First-principles data

Within DFT (PBE), tetragonal BaMnGe2 in I4/mmm is found to have a D(E) averaged from about 0.2 eV below to about 0.2 eV above E_F of 0.704 states/eV per atom and a maximum site-projected spin moment of 2.484 Bohr magnetons.
monoclinic FeCoPt in C2/m (+2% isotropic strain within the (100) plane) was studied in DFT-LDA, where its D(E) averaged from about 0.2 eV below to about 0.2 eV above E_F equals 1.051 states/eV per atom, its spin polarization around the Fermi energy equals -48.35 %, its maximum site-projected spin moment equals 2.703 Bohr magnetons, its energy difference ΔE with respect to the unstrained lattice equals 11.73 meV per atom and its mean biaxial stress (tension positive) equals 7.941 GPa.
Within DFT (PBEsol), cubic Pb2ZrNbO6 in Fm-3m is found to have a D(E) averaged from about 0.2 eV below to about 0.2 eV above E_F of 0.373 states/eV per atom.
Within DFT-LDA, trigonal Pb3CGe2 in P3m1 is found to have a D(E) averaged from about 0.2 eV below to about 0.2 eV above E_F of 0.284 states/eV per atom, a G_VRH of 29.93 GPa, an E_VRH of 76.39 GPa, an elastic stiffness c11 of 98.64 GPa, an elastic stiffness c12 of 38.56 GPa and an elastic stiffness c13 of 30.58 GPa.